DFT results

According to r²SCAN, Y4ScAg3 in Pmmm has a volume scaling exponent of the magnetic moment of 5.11 and a bulk modulus −V(∂P/∂V) of 61.4 GPa.

At the r²SCAN level, orthorhombic Zr2Pd3 in Cmcm, no. 63 shows a mean atomic volume of 18 Å³ per atom.

At the r2SCAN+rVV10 level, monoclinic ZnF2·2H2O in C2/m, no. 12 shows an occupation n_2p per F atom of 5.7 and an occupied F 2p band centre relative to the VBM of -2.54 eV.

At the r2SCAN shifted to the HSE06 gap level, rhombohedral ZrH2Po in R3m, no. 160 shows an index of refraction at 589 nm for light polarized perpendicular to the c-axis of 2.78 and a RI at 589 nm (along c) of 4.23.

At the r2SCAN+rVV10 level, hexagonal La3BiN in P63/mmc, no. 194 shows an average Bader volume per La atom of 24.8 Å^3, an average Bader volume per Bi atom of 44.3 Å^3 and an average Bader volume per N atom of 13.6 Å^3.

According to r²SCAN, rhombohedral Fr2NaRh3F12 in R-3m, no. 166 has a mean atomic volume of 17 Å³ per atom.

According to r2SCAN+rVV10, cubic La4N in Pm-3m, no. 221 has a shear modulus μ of 27.2 GPa, a Young's modulus of elasticity of 68.5 GPa, a Poisson's ratio of 0.26, a crystal density of 6.65 g/cm^3, a bulk modulus −V(∂P/∂V) of 47.3 GPa and a universal elastic anisotropy index of 0.02.

According to r²SCAN, monoclinic Y2NbC2 in C2/c, no. 15 has a single-crystal elastic constant C46 of 2.8 GPa.

At the r²SCAN level, triclinic MgAu8Ga2 in P-1, no. 2 shows a bare plasma frequency ω_pl of 5.66 eV, a square root of the mean-square Fermi velocity of 9.96 ×10⁵ m/s, a ρλ of 16.1 ×10⁻¹⁶ Ω m², a smallest intraband plasma frequency of 5.25 eV, a maximum plasma energy ħω_p of 5.93 eV and a figure of merit ρλ along the optimal transport axis of 14.8 ×10⁻¹⁶ Ω m².

At the r2SCAN+rVV10 level, triclinic C19H13N3 in P-1, no. 2 shows an occupation n_2p per C atom of 2.9, an occupied C 2p band centre relative to the VBM of -4.72 eV, an occupation n_1s per H atom of 0.7, an occupied H 1s band centre relative to the VBM of -5.80 eV, an occupation n_2p per N atom of 3.1 and an occupied N 2p band centre relative to the VBM of -4.71 eV.

According to r²SCAN, tetragonal Ru5ZnSi4 in P4/mmm, no. 123 has a shear modulus μ of 93.8 GPa, a Young's modulus of elasticity of 250 GPa, a Poisson's ratio of 0.33, a crystal density of 9.03 g/cm^3, a bulk modulus −V(∂P/∂V) of 245 GPa and a universal elastic anisotropy index of 1.2.

According to r²SCAN, CsK2PdF5 in P4/mbm has an average Bader volume per Cs atom of 33.3 Å^3, an average Bader volume per K atom of 18.4 Å^3, an average Bader volume per Pd atom of 19.2 Å^3 and an average Bader volume per F atom of 15.4 Å^3.

According to r²SCAN, rhombohedral BaRh2Zn in R3m, no. 160 has a mean atoms-in-molecules (AIM) charge on Ba of 1.26 e, a mean atoms-in-molecules (AIM) charge on Rh of -0.67 e and a mean atoms-in-molecules (AIM) charge on Zn of 0.07 e.

At the r2SCAN+rVV10 level, La4BiNS2 in Cmcm shows a principal component of the electric field gradient at the bismuth site of 39.0 ×10²¹ V/m², a Bi-site field-gradient asymmetry parameter of 0.17, an absolute value of eQV_zz/h at the bismuth nucleus of 398 MHz, a max. NQR freq. (Bi) of 66.1 MHz, a principal component of the electric field gradient at the nitrogen site of 0.84 ×10²¹ V/m² and a N-site field-gradient asymmetry parameter of 0.34.

At the r²SCAN level, tetragonal YPt2ZnGa in I-4m2, no. 119 shows an imaginary part of the interband dielectric function at 3 eV of 11 and an imaginary part of the interband dielectric function at 5 eV of 6.1.

According to r²SCAN, tetragonal LaNiAgGe2 in I-4m2, no. 119 has a position of the reflectivity dip of 690 nm and a reflectivity at the dip wavelength of 43 %.

According to r2SCAN shifted to the HSE06 gap, monoclinic TlAgBe2F6 in C2/c, no. 15 has a threshold energy for direct absorption of 1 per micrometer of 5.65 eV, a theoretical excess of the optical onset over the energy gap of 0.41 eV, a threshold energy for direct absorption of 10 per micrometer of 5.83 eV, a linear absorption coefficient (direct transitions, 589 nm) of 0.00 per μm and an ideal solar conversion efficiency of a 0.5 micron thick PV cell without phonon-assisted absorption of 0.0 %.

According to r²SCAN, rhombohedral Eu2BN2I in R-3m, no. 166 has a magnetization of 1.22 T.

At the r2SCAN+rVV10 level, cubic Pd4BiSb12 in Im-3, no. 204 shows a mean atomic volume of 25 Å³ per atom.

At the r²SCAN level, TaPt6Zn in P4/mmm shows a shear modulus μ of 97.0 GPa, a Young's modulus of elasticity of 258 GPa, a Poisson's ratio of 0.33, a crystal density of 19.4 g/cm^3, a bulk modulus −V(∂P/∂V) of 254 GPa and a universal elastic anisotropy index of 0.33.

According to r²SCAN, rhombohedral BaRh12P6 in R-3m, no. 166 has a Fermi-level DOS projected onto Ba 5d orbitals (per eV per Ba atom) of 0.16, a Fermi-level DOS projected onto Rh 4d orbitals (per eV per Rh atom) of 0.70 and a Fermi-level DOS projected onto P 3p orbitals (per eV per P atom) of 0.16.

At the r²SCAN level, cubic V6FeSi in Pm-3, no. 200 shows a Fermi-level DOS projected onto V 3d orbitals (per eV per V atom) of 0.92, a Fermi-level DOS projected onto Fe 3d orbitals (per eV per Fe atom) of 0.45 and a Fermi-level DOS projected onto Si 3p orbitals (per eV per Si atom) of 0.13.

According to r2SCAN+rVV10, Ba12Pt5Ag in C2/m (remark: metallic, and in good metals electrons carry most of the heat) has a Pugh's ratio B/G of 2.40, a speed of longitudinal sound waves of 2.06 km s⁻¹, a v_t of 1.06 km s⁻¹, an average sound velocity of 1.19 km s⁻¹, a Θ_D of 99 K and an amorphous limit of the lattice thermal conductivity of 0.18 W/(m K).

According to HSE, orthorhombic SrSn2Te4 in Cmcm, no. 63 has a theoretical SOC-corrected band gap of 0.00 eV.

At the r²SCAN level, trigonal NaLiHgO2 in P3m1, no. 156 shows an E_g (r2SCAN, no SOC) of 0.54 eV.

At the r²SCAN level, monoclinic La2TaS6 in P21/c, no. 14 shows a bare plasma frequency ω_pl of 1.62 eV, a square root of the mean-square Fermi velocity of 2.32 ×10⁵ m/s, a ρλ of 45.7 ×10⁻¹⁶ Ω m², a smallest intraband plasma frequency of 1.08 eV, a maximum plasma energy ħω_p of 2.33 eV and a figure of merit ρλ along the optimal transport axis of 22.8 ×10⁻¹⁶ Ω m².

At the r²SCAN level, NdPt in Pnma shows a shear modulus μ of 31.5 GPa, a Young's modulus of elasticity of 85.6 GPa, a Poisson's ratio of 0.36, a crystal density of 11.7 g/cm^3, a bulk modulus −V(∂P/∂V) of 100 GPa and a universal elastic anisotropy index of 0.34.

According to r2SCAN shifted to the HSE06 gap, monoclinic K2MgPuS4 in P2/m, no. 10 has a theoretical excess of the optical onset over the energy gap of 0.13 eV, a threshold energy for direct absorption of 10 per micrometer of 2.89 eV, a linear absorption coefficient (direct transitions, 589 nm) of 7.8 per μm and an ideal solar conversion efficiency of a 0.5 micron thick PV cell without phonon-assisted absorption of 24.6 %.

According to r²SCAN, orthorhombic BaCuF5 in Immm, no. 71 has an absolute value of eQV_zz/h at the copper nucleus of 160 MHz and a max. NQR freq. (Cu) of 80.1 MHz.

At the r2SCAN+U level, orthorhombic CrCl2 in Pnnm, no. 58 shows a magnetization M of 0.0 μ_B/atom.

At the r2SCAN+rVV10 level, orthorhombic Na2(NH3)3BC3N3 in Cmc21, no. 36 shows an occupation n_1s per H atom of 0.5 and an occupied H 1s band centre relative to the VBM of -8.08 eV.

According to r²SCAN, cubic MoMnFeAl in F-43m, no. 216 has a magnetization M of 0.0 μ_B/atom.